DFT results

crystal  system  functional  remark  result
clean RuAl(110) slab  surface Ru atom (bonded to 6 Al and 4 Ru, and to F of the adsorbate; level with the adsorbate-free surface's top heavy atom) beside reacted ClF3 (split into Cl (on Al and Ru), F (on Al and Ru) and 2 × F (on Al)), adsorbed at a surface density of 1.00 × 10¹⁴ per cm²  r2SCAN ΔSCF on r2SCAN+rVV10 geometries  its lab check passed, but had no case like this; other products may be lower  core-level Ru 3d5/2 binding-energy shift (relative to the substrate's own line) -0.19 eV; initial-state part of the Ru 3d5/2 shift (relative to the substrate's own line) -0.06 eV; final-state (screening) part of the Ru 3d5/2 shift (relative to the substrate's own line) -0.13 eV
uncovered (111) face of iridium  Ru atom (bonded to 6 C, and to 3 Ir of the surface) of intact adsorbed RuCp2, adsorbed at a surface density of 0.98 × 10¹⁴ per cm²  RPBE ΔSCF on r2SCAN+rVV10 geometries  not checked against measurements; partly dissociated, with a bond stretched by over 18%; at best metastable, as a reacted form is lower; less sure for a transition metal in a compound  core-level Ru 3d5/2 binding-energy shift (relative to Ru bonded to 10 C in gaseous RuCp2, after adding the adsorbate-free surface's work function) -0.52 eV